Within optB88-vdW//r2SCAN+rVV10, the reaction N-H* + Hf(OiPr)4 → N-Hf(OiPr)3* + iPrOH (Hf(OiPr)4 = tetraisopropoxohafnium) at a full inhibitor layer of acetic acid (bound by AcOH + NH2* → C2H3O2* + NH3; 4.3 per nm²), less one molecule per cell, on a-Si3N4 slab terminated by NH2 (4.3 nm⁻²) and NH (4.3 nm⁻²) (A = 1.16 nm² per cell) (remark: not checked against measurements; crowded by its periodic images; its edge-sharing tetrahedra may be unusually reactive; one patch of a glass that a learned potential made; the slab has a lower form) is found to have an activation barrier from the adsorbed state of 1.13 eV.